DFT results

## Br/InP(110) with 12.2 Br atoms nm⁻² adsorbed on the originally clean surface, 1.47 nm² cell
r2SCAN+rVV10 results
remark: a rebuilt layer, which a real surface needn't reach; from a provisional projection
mean ICOHP of the intact back bonds to P before the modification (lifted surface In bonded to 3 Br of the added atoms): -4.81 eV
mean ICOHP of the intact back bonds to P after the modification (lifted surface In bonded to 3 Br of the added atoms): -3.69 eV